Simulation summary

Formula, System, Method, Breaking Sc–Br bond length [Å], Breaking-bond Sc-Br MBO, Length of the developing carbon–bromine bond [Å], Mayer bond order of the incipient C···Br bond
abstraction saddle point of the gas-phase reaction ScBr3 + CH3 → ScBr2 + CH3Br, via the spin-doublet route, ωB97X-D3(BJ), 2.45, 0.97, 2.26, 0.52